Simulation summary

β-Nb2C (partner: Cu(111), face: (0 0 1)) was studied in a learned potential, on a structure that it relaxed and DFT didn't, where its work of adhesion to Cu(111) from a machine-learning potential (structure relaxed with the potential, not with DFT) equals 4.02 J/m^2.